Simulation summary

formula; symmetry; theory; excess of the least direct gap over the band gap by DD-r2SCANH [eV]
ScBaTlBr₆; P2₁; DD-r²SCANH with spin-orbit coupling; 0.07
TiGa₂ZnN₄; P2₁; DD-r²SCANH with spin-orbit coupling; 0.04
CsAuI₄O₁₂; C2; DD-r²SCANH with spin-orbit coupling; 0.03
ThAc₂O₄Te; P4/mmm; DD-r²SCANH with spin-orbit coupling; 0.04
TlTi2(PO4)3; R-3c; DD-r²SCANH with spin-orbit coupling; 0.03
Al₃In₂K₂F₁₃; C2/m; DD-r²SCANH with spin-orbit coupling; 0.09
NbNaN₂; Pna2₁; DD-r²SCANH with spin-orbit coupling; 0.28
O3-RhNaO₂; -; DD-r²SCANH with spin-orbit coupling; 0.13